DFT results

PBEsol run on C2CuNa (P4/mmm) (remark: doubtful) finished: mean electronic relative permittivity = 4.791, long-wavelength refractive index (mean over directions) = 2.189
r²SCAN run on BiSe4Ta (I41/a) (remark: doubtful) finished: mean electronic relative permittivity = 16.02, long-wavelength refractive index (mean over directions) = 4.003
r²SCAN run on In2O2Sr2Te3 (C2/m), lattice parameters set to Sr2Bi2O2Te3 values (remark: doubtful) finished: mean electronic relative permittivity = 8.506, long-wavelength refractive index (mean over directions) = 2.917
LDA run on O3PbSn (R-3), under 9 GPa pressure finished: mean electronic relative permittivity = 5.296, long-wavelength refractive index (mean over directions) = 2.301, birefringence (extraordinary less ordinary index) = -0.004
r²SCAN run on AlN (Fm-3m) finished: mean electronic relative permittivity = 4.749, long-wavelength refractive index (mean over directions) = 2.179, birefringence (extraordinary less ordinary index) = 0.000 [observed: AlN (P63mc): electronic permittivity = 4.6, refractive index = 2.2]
r²SCAN run on As2Ba3H3Mg3Sb (R3) finished: mean electronic relative permittivity = 7.384, long-wavelength refractive index (mean over directions) = 2.717, birefringence (extraordinary less ordinary index) = -0.116
r2SCAN+D3(BJ)-ATM run on Mg2CdZnO4 (P-4m2), -0.5% uniaxial strain along [001] finished: mean electronic relative permittivity = 3.692, long-wavelength refractive index (mean over directions) = 1.922
r2SCAN+D3(BJ) run on CdMg5S5Se (P3m1) finished: mean electronic relative permittivity = 4.090, long-wavelength refractive index (mean over directions) = 2.022, birefringence (extraordinary less ordinary index) = -0.003